Within RPBE, ordered Sb-for-As substitution (1 per 8 As sites) in GaAs in F4̄3m (cell formula Ga₈As₇Sb, SG F4̄3m, charge 0, shear plane (111), shear direction [112̄], other σij = 0) is found to have a Cauchy shear stress τ under 1.4% shear deformation of 0.42 GPa, a Cauchy shear stress τ under 3.5% shear deformation of 1.03 GPa, a Cauchy shear stress τ under 7% shear deformation of 1.94 GPa, a Cauchy shear stress τ under 10.5% shear deformation of 2.74 GPa, a Cauchy shear stress τ under 14% shear deformation of 3.39 GPa and a Cauchy shear stress τ under 17.5% shear deformation of 3.92 GPa.
Within DFT-r2SCAN, Ir in Fm3̄m (shear plane (110), shear direction [11̄0], remaining stresses zero) (remark: past the first instability in r2SCAN) is found to have a Cauchy shear stress τ under 14% shear deformation of 24.5 GPa, a Cauchy shear stress τ under 17.5% shear deformation of 28.8 GPa, a Cauchy shear stress τ under 21% shear deformation of 31.7 GPa, a Cauchy shear stress τ under 24.5% shear deformation of 33.1 GPa, a Cauchy shear stress τ under 28% shear deformation of 33.2 GPa and a Cauchy shear stress τ under 29.8% shear deformation of 32.8 GPa.